First-principles data

Crystal & System & Functional & Remark & Activation barrier from the separately adsorbed reactants [eV] \\
\hline
RhCl(PF3)2* + H* → Rh(PF3)2* + HCl* on Rh(111) (12.7 H/nm² precoverage) & surface cell area 1.57 nm² & optB88-vdW//rev-vdW-DF2 & the same calculation in rev-vdW-DF2 missed its lab check on clean surfaces' barriers & 1.18 \\
elementary step CH3C(CH3)O* + O* → CH3C(CH2)O* + OH* on Ru(0001) & - & rev-vdW-DF2 & this method missed its lab check; the barrier may be too low, as DFT didn't follow the whole path & 0.97 \\
elementary step *CH + *O → *C + *OH over Mo(111) & - & RPBE//rev-vdW-DF2 & - & 0.71 \\
cyclo[CH(O)CH2CH2CHCHCH2CH2CH]_ad + O_ad → cyclo[CCH2CH2CHCH(O)CH2CH2CH]_ad + OH_ad on the (211) surface of Ir & - & optB88-vdW//rev-vdW-DF2 & the same calculation in rev-vdW-DF2 missed its lab check; a lower path, on which other bonds change too, may exist & 1.76 \\